{"formula": "(11-20) Al3NPAs surface", "sg": "P3m1", "case": "t_film = 3.7 Å", "xc": "HSEsol", "ionization potential [eV]": 6.06}